First-principles data

compound; space group; case; theory; remark; result
β-molybdenum disilicide; -; N_Si; r2SCAN with HSE06 band edges; "a charge may not be stable; a further charge may be stable; this method missed its lab check"; minimum stable charge q_min -5 e
chlorine-on-oxygen substitutional defect in InGaZnO4 (amorphous, 270 K/ps cooling); -; mean over sites; r2SCAN; "a learned potential made the glass; not checked against measurements; the sites that gave a value needn't be typical"; "reaction energy for filling the oxygen vacancy with ½Cl2 (charge state 0 → +1, Fermi level at the CBM, negative if favorable) -2.25 eV; reaction energy for filling the oxygen vacancy with ½Cl2 (charge state +2 → +1, Fermi level at the CBM, negative if favorable) -2.00 eV"
cyclo-CH2CH2CH2CHCH adsorbed on Ir(211); -; -; rev-vdW-DF2; -; "change in zero-point energy upon adsorption -0.02 eV; adsorbate net charge from Bader charge analysis -0.07 e; change in work function due to adsorption of one adsorbate per 1.09 nm² -0.77 eV; largest harmonic frequency of the adsorbed species 3046 cm-1"
molybdenum; Im-3m; substitutional-interstitial Ti-N pair (Ti on the Mo site), 108-site supercell; RPBE on rescaled r2SCAN geometries; "not checked against measurements; the interaction reaches far, so further shells and periodic images may matter"; E_b of the most stable configuration found (E_b > 0 for attraction) 0.511 eV
reaction of the HF2⁻ anion with Si(OH)3–OSiH3 (model compound for SiO2) that cleaves the Si–O linkage in water; -; 3 further explicit waters, etchant at 1 mol/L, associative path; LC-ωPBE-D3(BJ)/SMD//B3LYP-D4; this method missed its lab check; "relative Gibbs energy of the pre-reactive complex (25 °C, separated reactants as zero) 19.6 kJ/mol; ΔG at 25 °C from the separated reactants to the first transition state (Si–F bond formation with hydrogen transfer) 51.4 kJ/mol; Gibbs free energy of the intermediate (adduct) relative to the separated reactants at 25 °C 36.8 kJ/mol; free-energy change from the separated reactants to the second transition state (Si–O bond scission accompanied by hydrogen transfer) at 25 °C 48.2 kJ/mol; ΔG of the product complex vs. separated reactants (25 °C) 12.2 kJ/mol"
reaction Ni(CH2CHCH2)(Cp)* + H* → Ni(Cp)* + CH3CHCH2* on Ni/Si-terminated NiSi(111); -; -; r2SCAN+rVV10//rev-vdW-DF2; "the same calculation in rev-vdW-DF2 missed its lab check; the barrier may be far too high, as the path may not begin at the reactant's lowest pose; only an estimate, as no saddle converged"; activation barrier with respect to the separately adsorbed reactants 1.43 eV
a Si dangling bond (backed by two C and one N) near the interface of nitrided SiO2 on 4H-SiC(11-20); -; 0.6 Å into the 4H-SiC from interface 2, total charge +1, reaction: Si-H + H on an anion → bare Si + H2; HSE06; "one path at one site in one model; this method missed its lab check"; "energy of the transition state relative to the neutral dangling bond alone, H2 in the gas and a hole at the valence edge of 4H-SiC -1.22 eV; energy of the final state relative to the neutral dangling bond alone, H2 in the gas and a hole at the valence edge of 4H-SiC -1.58 eV"
bare Ge(100), with buckled dimers (p(2×2)); -; "reaction Hf(NMe2)3* → Hf(NMe2)2* + NMe2* (further dissociation; following Hf(NMe2)4 → Hf(NMe2)3* + NMe2*; the grafted Hf is bonded to three Ge of the surface), 1.28 nm² cell"; HSE06-D3(BJ)//r2SCAN+rVV10; not checked against measurements; "activation energy from an intermediate 2.31 eV; reverse activation barrier E_a(rev) 0.14 eV"
amorphous 4:1:1 indium-gallium-zinc oxide; -; "In atom (neighbours O at 2.11, 2.14, 2.17, 2.26, 2.28 and 2.61 Å; nearest metal In at 3.22 Å; 4.19 Å from the defect) at an O vacancy (charge +1; the missing O was bonded to 4 In; nearest metals In at 2.2 Å, In at 2.2 Å, In at 2.3 Å, In at 2.7 Å and In at 3.8 Å)"; LAK on r2SCAN geometries; "a learned potential made the glass; it may ionize in a larger cell; this form is never the stable one in HSE06"; "s-projected atomic spin population (PAW sphere) 0.006 electrons; p-electron spin moment of the atom within its PAW sphere 0.000 electrons; d-orbital spin population in the atom's PAW sphere 0.001 electrons"
L10 InMg; -; -; RPBE; not checked against measurements; "squared Drude plasma frequency (ħω_p)² along a 91.6 eV²; square of the intraband plasma energy along the c axis 77.3 eV²"
Al(CH3CH(CH2)CH3)2F adsorbate on the aluminum-terminated (110) face of gamma-TiAl; -; -; RPBE//rev-vdW-DF2; the same calculation in rev-vdW-DF2 missed its lab check; "adsorption energy E_ads (negative = bound) -0.38 eV; reaction energy to form it from solid aluminum and gaseous CH4, HF and H2 4.66 eV"
V_N near the SiO2/GaN(1-100) interface; -; 4.4 Å into the GaN from interface 2, at a site bonded to 4 Ga; HSE06; "one site in one model; a metastable level; this method missed its lab check"; "vertical trap level above E_V of GaN, charge state +3 → +2 1.33 eV; E_relax after vertical transition (+3 → +2) 0.96 eV; vertical trap level above E_V of GaN, charge state +2 → +3 -0.43 eV; E_relax after vertical transition (+2 → +3) 0.80 eV; ΔQ between the relaxed geometries of charge states +3 and +2 4.1 amu^½ Å"